DFT results

cryolite-type Na3CuF6 in P21/c by r2SCAN+U (remark: the magnetic order is undecided) → max. atomic moment 1.23 μ_B, saturation magnetic polarisation J_s 0.20 T, energy gain of the FM state over the most stable alternative spin configuration 0.0 meV per magnetic atom
Ba4SnAs4 in P42/nmc by r2SCAN+rVV10 → shear elastic modulus 19 GPa, tensile modulus 50 GPa